Computed values

Q: What does PBEsol give for Ir substituting for Fe in Fe3Ge [Pm-3m] (1 in 24) (remark: doubtful)?
A: The net magnetic moment of the simulation cell (spin only) is 48.86 Bohr magnetons.

Q: What does PBEsol+SOC give for Rh on the Pb site (Rh_Pb) in galena (PbS) (1 in every 16 substituted) (remark: doubtful)?
A: The net magnetic moment of the simulation cell (spin only) is 0.883 Bohr magnetons, the maximum spin magnetic moment on a single atom is 0.287 Bohr magnetons and the maximum absolute local orbital moment is 0.069 Bohr magnetons.

Task: estimate the vdW-DF2 result for C on the N site (C_N) (site 2 of 2) in CdSiN₂ [Pna2₁] (1 in every 16 substituted).
Answer: net magnetic moment of the simulation cell (spin only) 1 Bohr magnetons and maximum spin magnetic moment on a single atom 0.416 Bohr magnetons

Task: estimate the r²SCAN result for Zn substituting for Al in AgAlSSe [I212121] (1 in 8) (remark: doubtful: the moment doesn't fit the electron count, so bands are partly filled on this k-mesh).
Answer: net magnetic moment of the simulation cell (spin only) 0.718 Bohr magnetons and maximum spin magnetic moment on a single atom 0.080 Bohr magnetons

Q: What does rVV10 give for a neutral missing Te atom (Va_Te) (site 2 of 4) in Mo₂VReTe₈ [Imm2] (simulation box of 24 atoms) (remark: doubtful: the moment doesn't fit the electron count, so bands are partly filled on this k-mesh)?
A: The net magnetic moment of the simulation cell (spin only) is 1.284 Bohr magnetons and the maximum spin magnetic moment on a single atom is 0.682 Bohr magnetons.

Task: estimate the LDA result for Re substituting for W in scheelite-type BaWO4 [I41/a] (1 in 4).
Answer: net magnetic moment of the simulation cell (spin only) 1 Bohr magnetons and maximum spin magnetic moment on a single atom 0.575 Bohr magnetons

Task: estimate the AM05 result for a neutral missing F atom (v_F) in BaSnF₆ [Fm3̄m] (simulation box of 32 atoms).
Answer: net magnetic moment of the simulation cell (spin only) 1 Bohr magnetons and maximum spin magnetic moment on a single atom 0.532 Bohr magnetons

Task: estimate the vdW-DF-cx result for Bi substituting for Sn in SnAl4O7 [Pmn21] (1 in 4).
Answer: net magnetic moment of the simulation cell (spin only) 1 Bohr magnetons

Task: estimate the r2SCAN+D4 result for N substituting for O in Na2TlPO4 [I-42m] (1 in 16).
Answer: net magnetic moment of the simulation cell (spin only) 1 Bohr magnetons and maximum spin magnetic moment on a single atom 0.470 Bohr magnetons

Task: estimate the SCAN+rVV10 result for Rh substituting for Mo in ZnMoO4 [P2/c] (1 in 4).
Answer: net magnetic moment of the simulation cell (spin only) 3 Bohr magnetons and maximum spin magnetic moment on a single atom 1.235 Bohr magnetons

Q: What does optB86b-vdW give for a neutral F interstitial (Fᵢ) in SrPtWO₆ [P312] (simulation box of 27 atoms)?
A: The net magnetic moment of the simulation cell (spin only) is 1 Bohr magnetons and the maximum spin magnetic moment on a single atom is 0.342 Bohr magnetons.

Task: estimate the r2SCAN+D3(BJ)-ATM result for a neutral missing As atom (v_As) (site 4 of 7) in In₄GaAl₂As₇ [Cm] (simulation box of 42 atoms) (remark: doubtful).
Answer: net magnetic moment of the simulation cell (spin only) 0.250 Bohr magnetons and maximum spin magnetic moment on a single atom 0.032 Bohr magnetons

Task: estimate the B3PW91 result for Bi on the Ca site (Bi_Ca) in ordered Sr₀.₇₅Ca₀.₂₅F₂ [I4/mmm] (1 in every 4 substituted).
Answer: net magnetic moment of the simulation cell (spin only) 1 Bohr magnetons and maximum spin magnetic moment on a single atom 0.459 Bohr magnetons

Q: What does DD-r2SCANH give for I on the Te site (I_Te) (site 5 of 5) in Be₃Zn₃SeTe₅ [P3m1] (1 in every 15 substituted) (remark: doubtful)?
A: The net magnetic moment of the simulation cell (spin only) is 0.500 Bohr magnetons and the maximum spin magnetic moment on a single atom is 0.032 Bohr magnetons.

Task: estimate the vdW-DF-cx result for a neutral missing Hg atom (v_Hg) (site 1 of 2) in Cd₂HgSeTe₂ [P3m1] (simulation box of 36 atoms) (remark: doubtful).
Answer: net magnetic moment of the simulation cell (spin only) 0.235 Bohr magnetons and maximum spin magnetic moment on a single atom 0.032 Bohr magnetons

Q: What does PBEsol give for Au on the Sn site (Au_Sn) in LiNbO3-type ZnSnO₃ (1 in every 8 substituted)?
A: The net magnetic moment of the simulation cell (spin only) is 1 Bohr magnetons and the maximum spin magnetic moment on a single atom is 0.398 Bohr magnetons.

Task: estimate the PBEsol result for Se substituting for N (2-fold site) in CaN6 [Fddd] (1 in 36).
Answer: net magnetic moment of the simulation cell (spin only) 1 Bohr magnetons and maximum spin magnetic moment on a single atom 0.283 Bohr magnetons

Task: estimate the HSE06 result for In substituting for Cr in rock-salt CrN [Fm-3m] (1 in 16) (remark: not the ground state; doubtful).
Answer: net magnetic moment of the simulation cell (spin only) 45 Bohr magnetons

Task: estimate the r²SCAN result for a neutral missing Sr atom (v_Sr) in SrTaNO₂ [P4mm] (simulation box of 30 atoms) (remark: doubtful).
Answer: net magnetic moment of the simulation cell (spin only) 2 Bohr magnetons

Task: estimate the PBEsol result for a neutral missing Ba atom (v_Ba) (3-fold site) in Ba₂Mg₂Sb₂O [P6₃/mmc] (simulation box of 42 atoms) (remark: doubtful: the moment doesn't fit the electron count, so bands are partly filled on this k-mesh).
Answer: net magnetic moment of the simulation cell (spin only) 0.881 Bohr magnetons and maximum spin magnetic moment on a single atom 0.037 Bohr magnetons

Task: estimate the r²SCAN result for a neutral Sb vacancy (site 2 of 2) in Al6P3AsSb2 [Pm] (24-atom cell).
Answer: net magnetic moment of the simulation cell (spin only) 1.001 Bohr magnetons and maximum spin magnetic moment on a single atom 0.065 Bohr magnetons

Q: What does PBEsol give for C on the N site (C_N) (next to 1 Si) in HfGe₄SiN₈ [R3m] (1 in every 32 substituted)?
A: The net magnetic moment of the simulation cell (spin only) is 1 Bohr magnetons and the maximum spin magnetic moment on a single atom is 0.388 Bohr magnetons.

Q: What does LDA+U give for CuAsF₅ [C2/c]?
A: The net magnetic moment of the simulation cell (spin only) is 3.999 Bohr magnetons and the maximum spin magnetic moment on a single atom is 0.767 Bohr magnetons.

Q: What does LDA give for Co substituting for Cu in Cu3NbS3Se [R3m] (1 in 12)?
A: The net magnetic moment of the simulation cell (spin only) is 2 Bohr magnetons and the maximum spin magnetic moment on a single atom is 1.561 Bohr magnetons.